Calculated properties

We ran PBEsol+SOC on YPo (space group Fm3̄m, #225) and found that its near-Fermi-level density of states (DOS, window half-width ≈ 0.2 eV) is 0.656 states/eV per atom.
We ran PBEsol on Zn7InN2 (space group P4/mmm) (remark: doubtful) and found that its near-Fermi-level density of states (DOS, window half-width ≈ 0.2 eV) is 0.307 states/eV per atom.
We ran r2SCAN on Nb5WSi4 (space group P4/mmm) and found that its near-Fermi-level density of states (DOS, window half-width ≈ 0.2 eV) is 0.643 states/eV per atom.
When Ti₃TaC₂Si₂ (space group Pmm2, #25) (P = 9 GPa) is calculated with LDA (remark: doubtful: the average over energy may be far from the value at the Fermi level itself, and can even change the other way), the near-Fermi-level density of states (DOS, window half-width ≈ 0.2 eV) is 0.531 states/eV per atom.
We ran AM05 on A15 AuNb₃ ((001) plane strained biaxially by -1.2%) and found that its near-Fermi-level density of states (DOS, window half-width ≈ 0.2 eV) is 1.447 states/eV per atom.
When Ga₃Ru₇ (space group C2/m, #12) is calculated with MVS, the near-Fermi-level density of states (DOS, window half-width ≈ 0.2 eV) is 0.831 states/eV per atom.
We ran HSE06 on Ca2Ir4InGe3 (space group P-4m2) (-2.4% uniaxial strain along [001]) and found that its near-Fermi-level density of states (DOS, window half-width ≈ 0.2 eV) is 0.329 states/eV per atom, its E_strain is 2.662 meV per atom and its uniaxial stress (+ tensile, − compressive) is -2.329 GPa.
When body-centered cubic elemental phosphorus is calculated with HSE06+D3(BJ), the near-Fermi-level density of states (DOS, window half-width ≈ 0.2 eV) is 0.394 states/eV per atom and the average band velocity magnitude at E_F is 18.84 10⁵ m/s.
We ran rev-vdW-DF2 on Al₃AuIn₃Ge₂ (space group P6̄2m, #189) ((101̄0) plane strained biaxially by -2.4%) and found that its near-Fermi-level density of states (DOS, window half-width ≈ 0.2 eV) is 0.356 states/eV per atom.
When NbGeO4 (space group Cmmm) (+2% biaxial strain in the (001) plane) is calculated with SCAN, the near-Fermi-level density of states (DOS, window half-width ≈ 0.2 eV) is 0.237 states/eV per atom.
When barium titanium selenide (space group Pm3̄m, #221) is calculated with LDA, the near-Fermi-level density of states (DOS, window half-width ≈ 0.2 eV) is 0.394 states/eV per atom.
When Zn₂Ni₂PtIrTi₂ (space group P4̄m2, #115) is calculated with r2SCAN, the near-Fermi-level density of states (DOS, window half-width ≈ 0.2 eV) is 0.574 states/eV per atom.
When NiCdOS (space group P4/nmm, #129) is calculated with v2-sregTM, the near-Fermi-level density of states (DOS, window half-width ≈ 0.2 eV) is 0.539 states/eV per atom.
We ran LDA on Ga₂B₃N₃P₂ (space group I4̄m2, #119) and found that its near-Fermi-level density of states (DOS, window half-width ≈ 0.2 eV) is 0.267 states/eV per atom.
We ran rMS-RPBEl on Ti₂SrEuO₆ (space group I4̄2m, #121) (P = 4 GPa) and found that its near-Fermi-level density of states (DOS, window half-width ≈ 0.2 eV) is 0.934 states/eV per atom, its electron spin polarization in an energy window around E_F is 91.56 % and its largest local magnetic moment (spin contribution) is 6.472 μB.
We ran AM05 on fcc elemental iron and found that its near-Fermi-level density of states (DOS, window half-width ≈ 0.2 eV) is 1.708 states/eV per atom, its average band velocity magnitude at E_F is 2.432 10⁵ m/s, its electron spin polarization in an energy window around E_F is -19.97 % and its largest local magnetic moment (spin contribution) is 2.392 μB. When it is measured, the ordered moment is 0.7 μB (γ, for Fe, neutron diffraction).